DFT results

* aqueous [Ni(H2PO2)(H2O)5]⁺, octahedral, triplet, ligand bound by 1 O; ligand, in any protonation state: hypophosphite: B3LYP-D4/C-PCM with 12 explicit outer waters mean Ni–O_ligand bond distance 2.088 Å, average Ni–O distance to the coordinated water molecules 2.111 Å, number of H-bonds donated by the solute to the outer waters 9, total number of HBs accepted from the outer solvating waters 7
* aqueous [Ni(HO2)(H2O)5]⁺, octahedral, triplet, ligand bound by 1 O, protonated at O; ligand, in any protonation state: peroxide: B3LYP-D4/C-PCM with 12 explicit outer waters mean Ni–O_ligand bond distance 2.042 Å, average Ni–O distance to the coordinated water molecules 2.112 Å, number of H-bonds donated by the solute to the outer waters 10, total number of HBs accepted from the outer solvating waters 5